When monoclinic GaAsP₂O₈ (#5) is calculated with r2SCAN, the E_f is -2.06 eV per atom. We ran r2SCAN+rVV10 on monoclinic HfSeS₂ (#6) and found that its E_f is -1.33 eV per atom. We ran r2SCAN on PdAuBe (P4/mmm) and found that its E_f is -0.33 eV per atom. We ran rev-vdW-DF2 on monoclinic Na₅H₃O (#8) and found that its E_f is -0.56 eV per atom. When Sr3PbS4 (P4/mmm) is calculated with r2SCAN, the E_f is -2.02 eV per atom. When cubic Ti₆PbSb (#200) is calculated with r2SCAN, the E_f is -0.29 eV per atom. When monoclinic LiIn(CO₃)₂ (#15) is calculated with HSE06, the E_f is -1.62 eV per atom. When chalcopyrite AgFeSe₂ is calculated with HSE06, the E_f is -0.41 eV per atom. When cubic YMgCd₂ (#225) is calculated with PBEsol, the E_f is -0.35 eV per atom. We ran PBEsol on TaIr2Zn (I4/mmm) and found that its E_f is -0.55 eV per atom. When orthorhombic K₂PdH₃ (#71) is calculated with r2SCAN, the E_f is -0.29 eV per atom. We ran r2SCAN+rVV10 on monoclinic HfSiTe₄ (#11) and found that its E_f is -0.43 eV per atom. When LiLaSn (F-43m) is calculated with r2SCAN, the E_f is -0.63 eV per atom. When TlSrCuI4 (Pnma) is calculated with r2SCAN+rVV10, the E_f is -1.01 eV per atom. We ran r2SCAN on tetragonal Tl₂Sr₂CuO₆ (#139) and found that its E_f is -1.63 eV per atom. When monoclinic Cs₃LaCu₂Te₄ (#12) is calculated with r2SCAN+rVV10, the E_f is -1.14 eV per atom. We ran r2SCAN+rVV10 on hexagonal Li₂Ba₃AgAs₃ (#187) and found that its E_f is -1.09 eV per atom. When orthorhombic CaHSI (#46) is calculated with r2SCAN+rVV10, the E_f is -1.35 eV per atom. When alpha-PbO2-type magnesium hydride is calculated with r2SCAN, the E_f is -0.27 eV per atom. As measured, MgH2 (P42/mnm) has a formation enthalpy of -74.7 kJ/mol (from hydrogen absorption/desorption, DSC and Sieverts). When orthorhombic K₃NaNi₂Se₄ (#25) is calculated with r2SCAN+rVV10, the E_f is -0.93 eV per atom. When tetragonal BaPbW₂O₈ (#119) is calculated with r2SCAN, the E_f is -2.42 eV per atom. We ran r2SCAN on orthorhombic TaNiH₂ (#63) and found that its E_f is -0.16 eV per atom. We ran vdW-DF-cx on orthorhombic K₂InBr₃ (#63) and found that its E_f is -1.40 eV per atom. We ran r2SCAN+rVV10 on monoclinic cadmium monochloride (CdCl) (#11) and found that its E_f is -0.99 eV per atom.